DFT results

With DFT-PBE, we obtain for the (0001) surface of α-quartz SiO2 in P3121 (9.2 Å film) an ionization potential of 8.4 eV. Measurements on SiO2 (amorphous) find an ionisation energy of 9.4 eV.
With PBE+D3, we obtain for the rutile SnO₂(100) surface (slab thickness = 9.5 Å) an electron affinity of 7.0 eV. Measurements on SnO2 (P42/mnm) find an electron affinity of 4.8 eV.
With rVV10, we obtain for a 2D form of orthorhombic PdS₂ in Pbca (1 layer thick) a mean distance to the nearest neighbour of 2.204 Å, a height between the outermost atoms of 1.312 Å, a lattice constant a of 5.507 Å and a lattice constant b of 5.614 Å.
With rev-vdW-DF2, we obtain for monoclinic Ge₈S₄TeSe₃ in Cm a hole mass (harmonic mean over directions) of 0.823 m_e and an energy of mixing from Ge2SSe and Ge2STe in the Pmc21 structure of 5.690 meV/atom.
With DFT-PBE, we obtain for hcp Ti a lattice constant a of 2.937 Å and a lattice constant c of 4.646 Å. Measurements on it find a = 2.95, c = 4.686 Å.
Calculations on orthorhombic GeSi₄C in Imm2 with DFT-PBEsol yield a formation energy of 0.3 eV/atom.
Calculations on C replacing N (next to 3 Mo and 3 Nb) in hexagonal MoNb₂N₃ in P6̄m2 (1 out of 12) with LAK yield a density of states within about 0.4 eV of the Fermi level of 0.230 states/eV per atom.
Calculations on the trigonal GaInP₂(112̄0) surface in P3m1 (slab thickness = 4.0 Å) with DFT-PBEsol yield a mean distance to the nearest neighbour of 2.340 Å, a distance between the film's outermost nuclei of 2.629 Å and a shortest distance between two atoms of 2.290 Å.
Calculations on Te substituting for Cl in α-BeCl2 in Ibam (12.5% Te) with rev-vdW-DF2 yield a net spin moment of the cell of 1 μB and a largest spin moment on one atom of 0.453 μB.
With rVV10, we obtain for a neutral Te vacancy (site 2 of 4) in hexagonal Mo₃WTe₈ in P6̄m2 (36-atom supercell) a mean outward shift of the defect site's first shell of neighbours of 0.478 Å and a largest shift of a host atom of 1.778 Å.
With RPBE, we obtain for orthorhombic Mo₃WN₂ in Imm2 a density of states within about 0.2 eV of the Fermi level of 0.541 states/eV per atom.
Calculations on the (11-20) surface of CdHgS2 in R3m (4.2 Å film) with PBE0@PBE yield an ionization potential of 6.8 eV.
With DFT-r2SCAN, we obtain for the O3-type CrNaS₂(112̄0) surface (slab thickness = 8.8 Å) a largest spin moment on one atom of 2.843 μB.
With DFT-HSE06, we obtain for a neutral P vacancy (site 2 of 3) in orthorhombic Al₆P₅As in Pmm2 (24-atom supercell) a calculated widest gap near the Fermi level of 1.030 eV and a calculated gap between filled and empty levels of 0.000 eV.
With PBEsol+D3(BJ), we obtain for a neutral N vacancy (site 1 of 2) in beta-Ge3N4 in P63/m (28-atom cell) (remark: doubtful) a net spin moment of the cell of 0.454 μB and a largest spin moment on one atom of 0.029 μB.
With PBE+D3(BJ), we obtain for the (110) surface of Na2BrCl in P4/mmm (8.7 Å film) a calculated smallest direct gap of 4.664 eV.